{"formula": "Ru(CH2CHCHCH2)(CO)3(ads) → Ru(CH2CHCHCH)(CO)3(ads) + H(ads) on the Ru(0001) surface", "xc": "harmonic transition-state theory on r2SCAN+rVV10//rev-vdW-DF2", "remark": "the same calculation in rev-vdW-DF2 missed its lab check on barriers; a ligand is bound by another atom than usual", "decadic logarithm of the forward rate coefficient in s⁻¹ at 200 °C": 11.2, "decadic logarithm of the forward rate coefficient in s⁻¹ at 300 °C": 11.5, "decadic logarithm of the forward rate coefficient in s⁻¹ at 400 °C": 11.8, "log10 of the backward rate constant in site⁻¹ s⁻¹ at 300 °C and unit coverages": 7.3}
{"formula": "beta-Si3N4", "case": "Hf_{Si}-O_{N} pair, charge 0, spin 1/2, on the N site with 3 Si at a mean 1.73 Å, about Cs symmetry, nucleus: N with 3 Si at 1.73 to 1.75 Å, 3.21 Å from the atom with the most spin", "xc": "DFT-HSE06", "remark": "this charge is never the stable one", "¹⁴N principal hyperfine coupling constant (smallest in magnitude) [MHz]": 18.7, "¹⁴N principal hyperfine coupling constant (middle by magnitude) [MHz]": 18.9, "largest-magnitude principal value of the ¹⁴N hyperfine tensor [MHz]": 22.4, "core-polarization contribution to the ¹⁴N isotropic hyperfine coupling constant [MHz]": -0.60}
{"formula": "(NH2 + H)/Si(100)-(2×1) with one pair on every dimer and all pairs oriented alike along the row", "case": "band of the rock of NH2 bonded to Hf and Si (mixed with the twist of NH2 bonded to Hf and Si; one mode per cell) at the reacting site after the step N-H* + Hf(NEtMe)4 → N-Hf(NEtMe)3* + HNEtMe, lateral cell size 1.2 nm²", "xc": "r2SCAN+rVV10", "remark": "the product may have lower forms", "proportion of the band due to the named motion [%]": 67}
{"formula": "wurtzite AlN", "sg": "P63mc", "case": "Hf on Al's site next to interstitial N, charge +1, spin 1/2, about C1 symmetry, nucleus: Al with 4 N at 1.86 to 1.93 Å, 2.35 Å from the atom with the most spin", "xc": "DFT-HSE06", "aluminum-27 nuclear quadrupole coupling eQV_zz/h [MHz]": 12.7, "EFG asymmetry parameter η": 0.34, "spin density integrated over the atom's Voronoi cell [electrons]": 0.019, "site-projected net spin of s character (PAW sphere) [electrons]": 0.002, "p contribution to the site's PAW-sphere spin magnetisation [electrons]": 0.005, "d contribution to the site's PAW-sphere spin magnetisation [electrons]": 0.010}
{"formula": "HfZrO4", "sg": "Pc", "case": "La_{Hf}-V_{O} pair, polar orthorhombic phase, Hf and Zr in alternate (001) planes, charge 0, spin 1/2, on the O site with 2 Hf and 1 Zr at a mean 2.11 Å, about C1 symmetry, nucleus: Zr with 7 O at 2.04 to 2.27 Å, 3.53 Å from the atom with the most spin", "xc": "DD-PBE0 on HSE06 geometries", "remark": "the isotropic part is numerically unsure by about 3 MHz; the isotropic part lacks core polarization", "⁹¹Zr isotropic hyperfine coupling constant [MHz]": -14.4}
{"formula": "hydroxylated wurtzite ZnO(0001), with 5.6 bridging OH per nm²", "case": "C atom (bonded to 3 H and Si; one of 2 alike) of intact adsorbed SiMe2(NMe2)2, coverage 0.92 per nm²", "xc": "r2SCAN on r2SCAN+rVV10 geometries", "remark": "the slab has an unscreened polarization field; a bond of the surface opens", "ground-state QTAIM charge of C [e]": -0.57, "Bader charge of C with the core hole (hole charge included) [e]": -1.31, "number of electrons gained by the adsorbate on core-hole formation from Bader analysis, which overestimates the charge transfer": 0.16, "difference between the highest and lowest initial-state C 1s shifts of like atoms [eV]": 0.30}
{"formula": "additional Ar atom in a-WN", "case": "in one cell, at the most stable site, with nearby atoms W 2.54, N 2.64, N 2.68, N 2.69, W 3.02, W 3.19 Å away", "xc": "DFT-r2SCAN", "remark": "a most stable site has a host atom moved to another place, and a lower one may have been missed; a learned potential made the glass", "lowest of the three local vibrational mode (LVM) frequencies of Ar in the frozen host [1/cm]": 127, "vibrational wavenumber of Ar in the frozen host (intermediate of three modes) [1/cm]": 186, "argon vibrational wavenumber in the fixed host (highest of three modes) [1/cm]": 272}
{"formula": "amorphous ternary oxide containing gallium and zinc in a mole ratio of 1 to 2", "case": "Zn atom (with a share of the trapped electrons; neighbours O at 1.94, 2.00 and 2.21 Å; nearest metal Zn at 2.48 Å; 2.31 Å from the defect) at interstitial H (charge -1; as a hydroxyl; nearest metals Zn at 2.3 Å, Zn at 2.4 Å, Zn at 2.6 Å, Zn at 2.7 Å and Ga at 3.0 Å)", "xc": "DFT-r2SCAN", "remark": "such values missed their lab check; a learned potential made the glass; metals trap two of the electrons, and in HSE06 such forms are almost never as stable as charge +1; includes a lasting rearrangement of the glass", "C_Q (e²qQ/h) of ⁶⁷Zn [MHz]": 23.6, "EFG asymmetry parameter η": 0.51}
{"formula": "cubic RuSi", "sg": "Pm-3m", "case": "dissolved Sn, chemical potentials bounded by the elemental phases or spontaneous vacancy formation, competing compounds not considered", "xc": "optB86b-vdW on r2SCAN geometries", "remark": "the same calculation in r2SCAN missed its lab check; may not be converged with the cell's size; this route is in doubt", "Ru-rich equilibrium activation enthalpy of diffusion via V_Ru, with its most stable site as the zero of energy [eV]": 7.57, "equilibrium activation energy Q for diffusion via Ru vacancies in the Si-rich limit, measured from its lowest-energy site [eV]": 5.77}
{"formula": "gaseous Mo(NtBu)H", "case": "name: (tert-butylimido)hydridomolybdenum", "xc": "G0W0@ωB97X-D3(BJ)//ωB97X-D3(BJ)", "remark": "not checked against measurements", "binding energy of occupied level 1 counted down from the HOMO, degenerate levels counted once [eV]": 7.6, "binding energy of occupied level 2 counted down from the HOMO, degenerate levels counted once [eV]": 8.2, "binding energy of occupied level 3 counted down from the HOMO, degenerate levels counted once [eV]": 8.6, "binding energy of occupied level 4 counted down from the HOMO, degenerate levels counted once [eV]": 9.3, "binding energy of occupied level 5 counted down from the HOMO, degenerate levels counted once [eV]": 9.7, "binding energy of occupied level 6 counted down from the HOMO, degenerate levels counted once [eV]": 10.0}
{"formula": "aqueous [PtBr(H2O)3]⁺", "case": "square planar, singlet", "xc": "ωB97M-V/SMD//B3LYP-D4 with no outer waters", "HOMO energy [eV]": -9.437, "E_LUMO (possibly a diffuse state) [eV]": -0.163, "implicit-solvent free energy of solvation [kJ mol⁻¹]": -343.7, "magnitude of the dipole moment with the center of mass as origin [D]": 10.15}
{"formula": "V_O with added Cl near the a-HfO2/a-SiO2 interface", "case": "1.2 Å from interface 1 on the amorphous HfO2 side", "xc": "DFT-HSE06", "remark": "one site in one model; this method missed its lab check", "isotropic 177Hf hyperfine parameter at the most spin-polarized atom in charge state 0 [MHz]": 233.2}
{"formula": "antipolar Pbca-HfO2 with 6.25% of the host cations replaced by yttrium and 6.25% by niobium", "case": "polar-phase (001) in-plane lattice, ε∥ = 0%, this phase in its lowest-energy epitaxial orientation, single quasirandom Hf28Y2Nb2O64 supercell", "xc": "DFT (LDA)", "remark": "not checked against measurements", "pseudocubic lattice parameter, shortest axis [angstrom]": 4.966, "intermediate pseudocubic lattice constant [angstrom]": 4.989, "longest pseudocubic axis [angstrom]": 5.189}
{"formula": "chd* → cyclo[CH2CHCHCHCHCH]* + H* over molybdenum (110) precovered with 2.9 (CH3)3CN adsorbates per nm²", "case": "1.75 nm² cell, chd: 1,3-cyclohexadiene", "xc": "r2SCAN+rVV10//rev-vdW-DF2", "remark": "the same calculation in rev-vdW-DF2 missed its lab check on clean surfaces' barriers; the clean surface's cell may differ in width", "transition-state energy relative to that on the clean surface, both referenced to the gas phase [eV]": 1.33}
{"formula": "GaMe3 adsorbed on fluorinated α-Al2O3(0001), with 5.1 terminal F and 5.1 bridging F per nm²", "case": "coverage 0.73 per nm², reacted: split into GaC2H6 (on F) and CH3 (on Al), 1 Ga-C bond opened", "xc": "rev-vdW-DF2//r2SCAN+rVV10", "remark": "not checked against measurements; other products may be lower", "adsorption energy of the reacted state relative to the gas-phase molecule (negative if exothermic) [eV]": -1.64}
{"formula": "bare Co(0001)", "case": "Si atom (in C5H16NSi2; bonded to N and 3 C) of reacted SiMe3(NHSiMe3) (split into C5H16NSi2 (on Co) and CH3 (on Co)), coverage 0.68 per nm²", "xc": "r2SCAN ΔSCF on r2SCAN+rVV10 geometries", "remark": "its lab check passed, but had no case like this; other products may be lower", "Si 2p3/2 core-level binding energy relative to EF (calibrated against one experimental peak) [eV]": 100.60}
{"formula": "CHNH adsorbate on Al/Cu-terminated θ-phase CuAl2(101)", "xc": "rev-vdW-DF2", "remark": "this method missed its lab check", "formation energy taking CH4(g), NH3(g) and H2(g) as reference states [eV]": 1.40}
{"formula": "amorphous ternary oxide containing gallium and zinc in a mole ratio of 1 to 5", "case": "60 Zn atoms, non-defective cell, melt-quench realization 7", "xc": "LAK on r2SCAN geometries", "remark": "such values missed their lab check; a learned potential made the glass", "absolute zinc-67 quadrupolar coupling C_Q averaged over all zinc atoms [MHz]": 22.4, "mean absolute ⁶⁷Zn quadrupolar coupling constant C_Q over the 53 sites coordinated by 4 O atoms [MHz]": 21.4, "mean absolute ⁶⁷Zn quadrupolar coupling constant C_Q over the 5 sites coordinated by 5 O atoms [MHz]": 21.5}
{"formula": "Si-terminated hexagonal MoSi2(10-11) with one Mo atom 2.4 Å below the surface replaced by Sn", "xc": "rev-vdW-DF2", "remark": "this method missed its lab check on pure metals; metastable, as a structure with a displaced host atom lies over 1 eV lower", "substitution energy referenced to solid α-Sn and solid Mo [eV]": 4.45, "solute segregation energy (zero at the corresponding site 4.6 Å deep, negative where this site is more stable) [eV]": -0.69}
{"formula": "ferroelectric orthorhombic HfO2", "case": "F_{O}-Sc_{Hf} pair, charge -1, spin 1/2, on the O site with 3 Hf at a mean 2.10 Å, about C1 symmetry, nucleus: Sc with 6 O at 2.11 to 2.36 Å and 1 F at 2.14 Å, part of the defect, 3.89 Å from the atom with the most spin", "xc": "DD-PBE0 on HSE06 geometries", "remark": "transition-metal guests' couplings missed their lab check; this charge is never the stable one; the electron may be partly the host's own", "isotropic ⁴⁵Sc hyperfine coupling constant A_iso [MHz]": -2.43, "b(⁴⁵Sc) (where A∥ = a + 2b) [MHz]": -0.65}
{"formula": "monoclinic (P21/c) Hf0.5Zr0.5O2 with Y on 6.25% of the cation sites and P on 6.25% of the cation sites", "case": "stress-free, one quasi-random Hf14Zr14Y2P2O64 cell", "xc": "r2SCAN+rVV10", "remark": "not checked against measurements", "relative energy (polar Pca2_1 phase = 0) [meV per formula unit]": -36.6}
{"formula": "baddeleyite (ZrO2)", "case": "Ti_{Zr}-O_{i} pair, charge -1, spin 1/2, about C1 symmetry, nucleus: Zr with 8 O at 2.07 to 2.36 Å, 2.2 Å from the atom with the most spin", "xc": "DFT-HSE06", "remark": "this charge is never the stable one; the isotropic part is numerically unsure by about 3 MHz; the isotropic part lacks core polarization", "⁹¹Zr isotropic hyperfine coupling constant [MHz]": 12.1}
{"formula": "gaseous tetrachlorooxomolybdenum (MoOCl4)", "case": "Cl atom (bonded to Mo; one of 4 alike), isolated molecule", "xc": "all-electron r2SCAN ΔSCF on r2SCAN+rVV10 geometries", "remark": "its lab check passed, but lacked some of these elements", "chemical shift ΔEb of the chlorine 2p3/2 binding energy relative to chlorine bonded to hydrogen in HCl vapour [eV]": -1.58}
{"formula": "reactant complex of the gas-phase protolysis WH2Cp2 + HBr → WHCp2Br + H2", "case": "spin multiplicity 1", "xc": "ωB97X-D3(BJ)", "hydrogen–hydrogen distance for the bond formed by the reaction [angstrom]": 1.64, "Mayer bond index for the H-H bond formed by the reaction": 0.04}
{"formula": "zircon (ZrSiO4)", "case": "point defect La_{Zr}, charge -1, atom: O with 1 Si at 1.60 Å, 1 Zr at 2.16 Å and 1 La at 2.32 Å, 2.3 Å from the defect", "xc": "HSE06 ΔSCF on r2SCAN geometries", "remark": "such values missed their lab check", "O 1s core-level shift relative to the perfect crystal [eV]": -0.66}
{"formula": "Cu", "sg": "Fm-3m", "case": "ordered alloy with S on 1 of 16 Cu sites, neutral Cu15S cell of space group Im-3m, uniaxial tension along [110], other stress components relaxed", "xc": "DFT-r2SCAN", "energy relative to the unstrained structure at 10% tensile strain [meV/atom]": 22.3}
{"formula": "CF3CHO(ads) → CF3CO(ads) + H(ads) on the Rh(100) surface", "xc": "r2SCAN+rVV10//rev-vdW-DF2", "remark": "not checked against measurements", "surface reaction energy ΔE, each adsorbate in its own cell [eV]": -0.72}
{"formula": "fluorite CaF2", "case": "point defect O_{F}, net spin moment: 1 μB for charge +2, 0 μB for charge +1", "xc": "DFT-HSE06", "ε(2+/+) − Ev [eV]": 0.89, "Ec − ε(2+/+) [eV]": 8.56}
{"formula": "cubic Mo3Al", "sg": "Pm-3n", "case": "point defect W_{Al}", "xc": "PBEsol on r2SCAN geometries", "remark": "not checked against measurements", "dissolution energy of W with elemental bulk W and Al as reference states [eV]": 1.74}
{"formula": "cubic MgZn7Se8", "sg": "F-43m", "case": "point defect Si_{Mg}, alloy with ordered site occupancies", "xc": "DFT-r2SCAN", "unpaired-spin count for q = +2": 0.0, "unpaired-spin count for q = +1": 1, "unpaired-spin count for q = 0": 0.0}
{"formula": "clean InN(11-20)", "case": "reaction AlCl3(g) → AlCl2* + Cl* (dissociative adsorption; AlCl2 goes to the In atom and Cl to the N atom) at two bonded surface atoms (bare In and bare N), 1.40 nm² cell", "xc": "RPBE//r2SCAN+rVV10", "remark": "r2SCAN+rVV10 missed its lab check on barriers; a lower path may exist", "energy barrier measured from the adsorbed state [eV]": 3.16, "transition state energy with respect to the isolated reactants [eV]": 0.81, "energy barrier of the reverse step [eV]": 0.53}
{"formula": "Ni(CH2CHCH2)2/Si3H8 thermal ALD of NiSi on Ni/Si-terminated NiSi(010), cell axes ordered b < a < c", "case": "doses: 10 Pa for 2 s then 100 Pa for 10 s, with 5 s purges", "xc": "a mean-field microkinetic model on optB88-vdW//rev-vdW-DF2 (worse than guessing on published processes)", "remark": "this model missed its lab check; growth from the precursor alone may be false; the precursor already loosens a ligand as it lands; the model has no sink for the precursor's carbon, so any that stays limits growth; saturation is unsure, as dense layers rebuild the surface; no growth of NiSi, with solid C favoured; that may be false, as this functional puts deposition too far uphill; a gap in growth may be false, as a full layer can jam in the model", "net GPC (Ni, 100 °C) [atoms/nm²]": 0.0057, "net GPC (Si, 100 °C) [atoms/nm²]": 0.00}